short-circuited TiN(111)/Pca2_1-Hf0.5Zr0.5O2(001)/TiN(111) heterostructure with each electrode terminated by its Ti plane, 8 cation planes thick, ordered alloy, rock-salt TiN strained to fit the film, abrupt single-domain model, polarization counted from cubic fluorite, with 1/2 H added for each outermost cation at its top interface | r²SCAN+rVV10 (remark: not checked against measurements; such voltages were far off in lab checks, mostly with the wrong sign) | V_bi at D = 0 (top electron barrier minus bottom) 0.54 V
polar Pca2_1 HfO2(111) slab between the (0001) faces of two ruthenium electrodes shorted together, 6 cation planes thick, hcp Ru strained to fit the film, abrupt single-domain model, polarization counted from cubic fluorite, with 1/2 O removed and 1/2 F added for each outermost cation at its top interface | PBEsol on r²SCAN+rVV10 geometries (remark: not checked against measurements; such voltages were far off in lab checks, mostly with the wrong sign) | V_bi at D = 0 (top electron barrier minus bottom) -0.15 V